Calculated properties

At the LDA (VWN) level, BiLaO₂Se [P2₁/m] shows a theoretical smallest direct gap of 2.292 eV. At the DFT (PBEsol) level, AlAsPSc [P4̄m2] shows a theoretical smallest direct gap of 1.231 eV. According to HSE06 hybrid DFT, Mg2ZnN2 [I4/mmm] (-2.4% biaxial strain in the (100) plane) has a theoretical smallest direct gap of 1.204 eV. According to HSE06 hybrid DFT, Hg₂PbTe₄Zn [R3m] has a theoretical smallest direct gap of 1.021 eV. Experimentally, BaO (NaCl type, Fm-3m) has a smallest direct gap of 3.98 eV (single crystal, 2 K, direct gap at X point). According to HSE06 hybrid DFT, B8 BaO has a theoretical smallest direct gap of 3.803 eV. According to HSE06 hybrid DFT, Cl₆GeSr [Fm3̄m] has a theoretical smallest direct gap of 2.997 eV, a shear modulus (Hill average) of 8.47 GPa, a Young's modulus (Hill average) of 22.76 GPa, an elastic constant C11 of 59.99 GPa, an elastic constant C12 of 6.27 GPa and an elastic constant C44 of 2.88 GPa. At the HSE06 hybrid DFT level, AuCaSbSr [F4̄3m] shows a theoretical smallest direct gap of 0.682 eV, a hole mass (harmonic mean over directions) of 0.119 m_e, a shear modulus (Hill average) of 23.94 GPa, a Young's modulus (Hill average) of 60.48 GPa, an elastic constant C11 of 92.72 GPa and an elastic constant C12 of 17.46 GPa. At the r2SCAN meta-GGA level, Cd₃MgS₂Se₂ [R3m] (under 3 GPa pressure) shows a theoretical smallest direct gap of 1.450 eV. At the sX-LDA level, Mg₃S₅Se₂Zn₄ [R3m] shows a theoretical smallest direct gap of 2.580 eV. At the SCAN0 level, AuCs₂NaO [P4/mmm] shows a theoretical smallest direct gap of 2.596 eV. At the AM05 level, AsHgI₃Zn₂ [Pm] (under biaxial strain of +1.6% in the (010) plane) shows a theoretical smallest direct gap of 0.755 eV. At the HSE06 hybrid DFT level, Au2TiF6 [P-31m] (on the lattice of Ag2TiF6) shows a theoretical smallest direct gap of 2.510 eV.